Simulation summary

Crystal	Space group	Method	Remark	Heat of formation [eV atom⁻¹]
C$_{2}$InSc$_{4}$Sn	P$\bar{6}$m2	vdW-DF3-opt2	doubtful: it includes the strain energy of another functional's geometry	-0.71
Fr3Cu3Sb2	R-3m	r2SCAN+SOC	-	-0.24
La$_{2}$PSe	C2/c	AM05	doubtful: it includes the strain energy of another functional's geometry	-1.86
Zn2Al7	P-31m	MACE-MPA-0 (machine-learned potential)	-	0.02
AlNbTiW	F$\bar{4}$3m	DFT-r2SCAN	-	-0.22
Se$_{8}$Sn$_{2}$Zr$_{3}$	C2/m	DFT-PBEsol	-	-1.00
InGaO2	R-3m	DFT-HSE06	doubtful: it includes the strain energy of another functional's geometry	-1.49
Ir$_{3}$Ti$_{4}$	R$\bar{3}$	DFT (LDA)	doubtful: it includes the strain energy of another functional's geometry	-0.82
ordered Cs$_{0.2}$K$_{0.8}$H	C2/m	DFT-HSE06	-	-0.20
Sc$_{6}$Te$_{2}$Zn	P$\bar{6}$2m	DFT-r2SCAN	-	-0.73
Y3Au2Ge4	C2/m	PET-OMat-S (machine-learned potential)	-	-0.75
C$_{3}$N$_{4}$Nb$_{4}$Ta$_{3}$	P3m1	DFT-HSE06	doubtful: it includes the strain energy of another functional's geometry	-0.90